Computed values

HSE06@PBE predicts that α-LiAlO2 (R-3m) has a calculated band gap of 8.32 eV.

DFT (PBEsol) predicts that ordered Zr0.75Ti0.25O2 (Amm2, #38) has an energy of formation of -3.39 eV per atom.

SevenNet-0 (machine-learned potential) predicts that Pb2TiSnO6 (Pmm2) (+1.2% biaxial strain in the (001) plane) has a volume of 13.9 Å³ per atom.

SevenNet-0 (machine-learned potential) predicts that Ir2PtNiAl4 (Pm, #6) has an energy of formation of -0.87 eV per atom.

DFT (PBEsol) gives KB3C5 (Amm2, #38) an energy of formation of 0.16 eV per atom.

HSE06@PBE gives InAlO3 (P63/mmc) (+2% biaxial strain in the (0001) plane) a calculated smallest direct gap of 4.158 eV.

DFT (PBEsol) predicts that InF3 (indium(III) fluoride) (P-3m1, #164) (remark: without LO-TO splitting) has a top optical phonon of 537 cm⁻¹.

WC gives LaNi2Ge2 (I4/mmm, #139) a volume of 17.0 Å³ per atom.

DFT (PBEsol) gives layered hexagonal aluminum nitride (relaxed from P63/mmc) a density of 3.483 g/cm³, a mean distance to the nearest neighbour of 1.906 Å, a lattice constant a of 3.302 Å, a lattice constant c of 4.140 Å and a shortest distance from Al to another atom of 1.906 Å. Experimentally, AlN (phase not stated) has a density of 3.26 g/cm³ (298 K, hexagonal).

DFT (PBE) gives SrGa2O4 (Cc) (remark: doubtful: it includes the strain energy of another functional's geometry) an energy of formation of -2.17 eV per atom.

SCAN predicts that AlB3N4 (P-4m2, #115) has a volume of 6.9 Å³ per atom.

PET-MAD-S 1.6 (machine-learned potential) predicts that In2CN (P4/mmm) has a lowest optical phonon at the zone centre (negative if imaginary) of 123.3 cm⁻¹.